First-principles data

We ran ωB97M-V//ωB97X-D3(BJ) on gaseous AsCl(OiPr) (name: chloro(isopropoxo)arsenic) (remark: not checked against measurements) and found that its adiabatic IP is 7.50 eV.

We ran B2GP-PLYP-D3(BJ)//ωB97X-D3(BJ) on gaseous Te(NHMe)(NEtMe) (name: (ethylmethylamido)(methylamido)tellurium) (remark: not checked against measurements; the ion is at best metastable) and found that its adiabatic IP is 7.00 eV.

We ran PBE0-D3(BJ)//ωB97X-D3(BJ) on gaseous Co(NH2)(iPr-amd) (name: amido(N,N'-diisopropylacetamidinato)cobalt) (remark: not checked against measurements; a ground state's spin is unsure) and found that its adiabatic IP is 6.94 eV.

When gaseous SbMe(NHtBu) (name: (tert-butylamido)(methyl)antimony) is calculated with ωB97M-V//ωB97X-D3(BJ) (remark: not checked against measurements), the adiabatic IP is 6.38 eV.